formula & symmetry & system & functional & remark & result \\
\hline
Pca2₁ ZrO2 with 6.25% Al on cation sites and 3.12% F on anion sites & - & zero stress, one Zr30Al2O62F2 special quasirandom structure (SQS) & r2SCAN+rVV10 & - & density ρ 5.876 g/cm3; effective frequency of the polar phonons 298 1/cm \\
Co(0001) (clean surface) & - & surface Co atom (bonded to 9 Co, and to S of the adsorbate; 0.1 Å above the adsorbate-free surface's top heavy atom; one of 3 alike) beside reacted EtSH (split into C2H5S (on Co) and H (on Co)), coverage 1.19 × 10¹⁴ cm⁻² & PBEsol ΔSCF on r2SCAN+rVV10 geometries & its lab check passed, but had no case like this; other products may be lower; about the mean of a spin-split line & Co 2p3/2 binding energy shift relative to the substrate peak -0.12 eV \\
cubic Pd6LuNaO8 & Pm-3 & after r2SCAN structural relaxation & r2SCAN + Boltzmann transport with a constant mean free path & this method missed its lab check; it has a gap, or nearly one, in some functional, so may be no metal; the bands' parts of the mean Hall coefficient nearly cancel, so unequal scattering could change even its sign & low-field Hall coefficient R_0 at T = 295 K 10.6 ×10⁻¹⁰ m³/C \\
amorphous Si3N4 with 4.3 NH2 and 4.3 NH per nm² & - & reaction N-H* + Ru(tmm)(CO)3 → N-Ru(CO)3(tmm·H)* (Ru(tmm)(CO)3 = tricarbonyl(trimethylenemethane)ruthenium) at a full inhibitor layer of butyltrihydroxysilane (bound by Si(nBu)(OH)3 + NH2* → SiC4H11O3* + NH3; 3.4 per nm²), 1.16 nm² cell, gas at 10 Pa & transition-state theory on optB88-vdW//r2SCAN+rVV10 & not checked against measurements; from a constrained structure, not a true saddle; its edge-sharing tetrahedra may be unusually reactive; one patch of a glass that a learned potential made; the slab has a lower form; with estimated vibrations & log10 of the forward rate constant from the adsorbed state (s⁻¹) at 250 °C -29.7 \\